Simulation summary

When the (001) facet of Na2Nb5O9 (sodium niobium oxide) in P4/mmm, no. 123 is calculated with r2SCAN+rVV10 (remark: perhaps lowered by a distortion), the E_surf is 1.18 J/m².

We ran DFT (r2SCAN) on a (010)-oriented intermetallic Gd3Zn11 surface in Immm, no. 71 and found that its E_surf is 1.26 J/m².